Within r²SCAN, SrPd2Si in Pmmn is found to have a C44 of 17.3 GPa, a C55 of 5.5 GPa and a C66 of 37.5 GPa.